Calculated properties

| Formula | Space group | Method | Result |
|---|---|---|---|
| PuZnPO | R-3m, no. 166 | r2SCAN shifted to the HSE06 gap | refractive index at 589 nm (across c) 3.13; refractive index at 589 nm (along c) 3.23 |
| Ti6Nb2Al | C2/m, no. 12 | r2SCAN | wavelength (dip in reflectance) 400 nm; reflectance (dip in reflectance) 53 % |
| Rb6Zn4Sn5S17 | I-4m2, no. 119 | r2SCAN+rVV10 | electrons per atom (filled shells, Rb 4p) 6.0; band centre from the valence band top (filled shells, Rb 4p) -9.67 eV; electrons per atom (filled shells, Zn 3d) 10; band centre from the valence band top (filled shells, Zn 3d) -5.68 eV; electrons per atom (filled shells, Sn 5s) 1.2; band centre from the valence band top (filled shells, Sn 5s) -8.04 eV |
| RbAgHfTeSeS | P21/m | r2SCAN+rVV10 | formation energy -1.23 eV/atom |
| Au2Pb | Fd-3m | r2SCAN | states at the Fermi level per eV per atom of its element (Au 5d) 0.039; states at the Fermi level per eV per atom of its element (Pb 6s) 0.043; states at the Fermi level per eV per atom of its element (Pb 6p) 0.22 |
| Cu2In2TeS3 | C2, no. 5 | r2SCAN | mean Bader charge (Cu) 0.46 e; mean Bader charge (In) 1.17 e; mean Bader charge (Te) -0.51 e; mean Bader charge (S) -0.92 e |
| K2LiCrSe4 | Fddd, no. 70 | r2SCAN+rVV10 | volume 27.2 Å³/atom |
| SrIrAgGe | P4/nmm, no. 129 | r2SCAN | unscreened plasma energy of free electrons 4.13 eV; least unscreened plasma energy over polarisations 3.01 eV; lowest plasmon 12.51 eV; plasmonic quality −ε1/ε2 at 633 nm 0.31; sunlight absorbed by an opaque piece 50 %; daylight through a 10 nm film 39 % |
| La2PdIn8 | P4/mmm, no. 123 | r2SCAN | formation energy -0.58 eV/atom |
| SrMgF4 | P2_1/c, no. 14 | r2SCAN | electron mass (at 13° from the normal to the bc plane) 0.52 m_e; electron mass (along b) 0.56 m_e; electron mass (at 13° from c) 0.58 m_e |
| HgZn3Se4 | Pmn21 | r2SCAN+rVV10 | mean Bader charge (Hg) 0.44 e; mean Bader charge (Zn) 0.83 e; mean Bader charge (Se) -0.73 e |
| LaMn4Si2 | P4_2/mnm, no. 136 | r2SCAN | log moment slope with log volume 0.68; hydrostatic bulk modulus 80.6 GPa |